Calculations on the homogeneous gas-phase protolytic reaction between W(NH2)F5 and NH3 producing W(NH2)2F4 and HF with ωB97X-D3(BJ) yield a W-N distance (new bond, first product) of 1.93 Å, a Mayer bond order of the first product's new tungsten–nitrogen bond of 1.34, a partial atomic charge (Hirshfeld) on W in product 1 of 0.86 e, a newly formed H–F bond distance in product 2 of 0.93 Å and a Mayer bond order between the newly bonded H and F atoms in the second product of 0.97.

With HSE06 ΔSCF on r2SCAN geometries, we obtain for the Hf-vacancy pair (Hf_Al–V_O) in α-Al2O3 (charge -3, atom: Al with 3 O at 1.93 to 2.35 Å and 1 Hf at 2.51 Å, 1.3 Å from the defect) (remark: such values missed their lab check, which had only other elements) an Al 2p core-level shift (CLS) referenced to the ideal bulk crystal of -3.74 eV.

Calculations on Li at the Ta position (Li_Ta) in B1 TaC with r2SCAN (remark: not checked against measurements) yield an Ω_rel of -1.8 Å3, a dE_f/dε for biaxial strain in the (001) plane, tension positive of 61 meV/% and a strain derivative of the defect formation energy under uniaxial tension along [100] of 26 meV/%.

Calculations on the surface reaction MoOCl4_ads → MoCl4_ads + O_ads on Mo(321) with 16.2 × 10¹⁴ cm⁻² of preadsorbed B (supercell area of 1.11 nm²) with harmonic transition-state theory on rev-vdW-DF2 (remark: this method missed its lab check on clean surfaces' barriers; the search may have missed a lower arrangement of the layer; the barrier may be far too high, as the top wasn't joined to the reactant; no saddle, as the path falls straight to the products; may be too fast, as any rise to the separated fragments isn't counted) yield a log10 of the probability of reaction per surface impingement from the gas at 300 °C of 0.0.

With HISS, we obtain for C_O + H near the a-Al2O3/bixbyite-In2O3(001) interface (0.4 Å from interface 1 on the amorphous Al2O3 side) (remark: one site in one model; not checked against measurements) an energy gain on capture of a free H atom (positive if bound) without change of the charge state -1 of 4.32 eV and an E_bind(H) (isolated-atom reference, exothermic positive, E_F = E_CBM of bixbyite In2O3) of 3.86 eV.

Calculations on the reaction Pt(CH3)2(CO)2* → Pt(CH3)(CO)2* + CH3* on Si-terminated PtSi(011) (axes b < a < c) precovered with 15.8 Si per nm² (supercell area of 1.58 nm²) with optB88-vdW//rev-vdW-DF2 (remark: the same calculation in rev-vdW-DF2 missed its lab check on clean surfaces' barriers; the surface itself rearranges; the barrier may be too high, as the path starts above the reactants' lowest state; the search may have missed a lower arrangement of the layer) yield an activation energy from the adsorbed reactant of 0.68 eV.

Calculations on the band of the Si-H stretch of SiH bonded to three Si (2 modes per cell) at the reacting site after the step Br* + H* → HBr(g) (at two bonded surface atoms (Ge-Br and Ge-H)) on otherwise hydrogen-covered silicon (110) face (1.3 nm² surface cell) with r2SCAN+rVV10 (remark: not checked against measurements; the product may have lower forms) yield an I_IR per cell (E ⊥ surface) of 26 km/mol.

Calculations on a surface O atom (bonded to 2 La, and to Si of the adsorbate; accepting an H bond from O; level with the adsorbate-free surface's top heavy atom) beside the adsorbed product of the step O-H* + SiH3(NiPr2) → O-SiH3* + HNiPr2 on hydroxylated hexagonal La2O3(0001) surface at a coverage of 10.0 OH nm⁻² (surface coverage 0.83 nm⁻²) with PBEsol ΔSCF on r2SCAN+rVV10 geometries (remark: its lab check passed, but had no case like this; one of several forms of this termination; the surface is metastable, as it has a lower form; the product may have lower forms; a little less sure, as it converged slowly) yield an O 1s binding energy (referenced to the vacuum level of the adsorbate-free surface, calibrated to one measured line) of 534.27 eV.

With r2SCAN, we obtain for grain-boundary self-diffusion of Ir along the Σ5 (210)[001] STGB in fcc Ir (remark: this method missed its lab check) an activation energy Q for diffusion parallel to [001], incl. any defect formation of 2.66 eV, an activation energy Q for diffusion parallel to [1-20], incl. any defect formation of 2.93 eV and an activation energy in the easiest direction minus the bulk value of -1.67 eV.

Calculations on substitutional Ge on the Ru site in amorphous Ru72B28 (avg. over sites) with RPBE on r2SCAN geometries (remark: not checked against measurements; a learned potential made the glass; some hops end in hardly any well; some hops don't start from their lowest state; only 2 sites gave a value; sites were chosen for an easy hop of the host's atom) yield an activation barrier for a jump into an adjacent vacant Ru site of 0.64 eV.

Calculations on the Ir_Cu-N_i pair in Cu (Fm-3m) (separated by 4.07 Å, 1 host atom adjacent to both, 6 Cu around N, 108-site supercell) with RPBE on rescaled r2SCAN geometries (remark: not checked against measurements; may not be converged with the k-mesh) yield an E_bind (> 0 attractive, < 0 repulsive) of 0.011 eV.

With HSE06 on r2SCAN geometries, we obtain for BAs (F-43m) with 6.25% of the As atoms replaced by Te (2.3×10²¹ cm⁻³) (non-SOC calculation, ordered array of neutral impurities, host at its undoped r2SCAN lattice constants) (remark: not checked against measurements) a scattering potential of the dopant for conduction electrons (product of cell volume and r.m.s. matrix element, wave vector change 1.31 Å⁻¹, 0.22 eV from the band edge) of 10 eV Å³.

With HSE06, we obtain for an O vacancy near the interface of nitrided SiO2 on 4H-SiC(11-20) (within a-SiO2, 2.0 Å beyond interface 1, first shell of 2 Si) (remark: one site in one model; one charge is only metastable; this method missed its lab check; includes rebonding) a Franck–Condon level for +1 → 0 above the valence band top of 4H-SiC of 3.50 eV, an E_relax after vertical transition (+1 → 0) of 4.34 eV and a configuration coordinate displacement ΔQ for the +1/0 transition of 12.8 amu^½ Å.

With r2SCAN ΔSCF, we obtain for an O atom (neighbours Zn at 1.90 Å (which has 3 O), Zn at 1.94 Å (4 O), Zn at 1.98 Å (4 O), Zn at 2.03 Å (4 O); 3.02 Å from the defect) at an O vacancy (charge 0; the missing O was bonded to 1 In and 3 Zn; nearest metals In at 2.1 Å, Zn at 2.2 Å, Zn at 2.5 Å, Zn at 2.7 Å and Zn at 3.1 Å) in amorphous In-Zn oxide (In:Zn = 1:5) (remark: not checked against measurements; a learned potential made the glass; it may ionize in a larger cell) an O 1s core-level binding energy shift relative to the O average in the defect-free film of 0.42 eV.

With LC-ωPBE-D3(BJ)/SMD//B3LYP-D4, we obtain for aqueous In-N scission with the HF/H3O⁺ pair as the etchant (In(NH2)2(NH3)-NHIn(NH2)2(NH3) cluster for InN) (extra explicit H2O: 3, etchant: 1 mol/L, preassociated, pathway: metal binds incoming ligand first) (remark: this method missed its lab check; the change with temperature is unreliable; the metal has fewer neighbors than in many solids, so may react far more easily than its film; the metal may hold too few waters; ωB97M-V's barriers on metals are below measured ones; forms with a further bridge, which can be much lower, were left out) a log10 of the per-bond transition state theory rate in s⁻¹ at 80 °C with 1 M preformed etchant complex of -0.1.

With r2SCAN+rVV10, we obtain for the band of the Ru-C stretch of C bonded to O, Ru and two W (the lower in wavenumber of 2 such; one mode per cell) at the reacting site after the step Ru(dmbd)(CO)3 → Ru(dmbd)(CO)2* + CO* (dmbd = 2,3-dimethylbutadiene) on bare W(110) (1.1 nm² cell) (remark: not checked against measurements; the product may have lower forms) an I_IR per cell (E ⊥ surface) of 0.3 km/mol.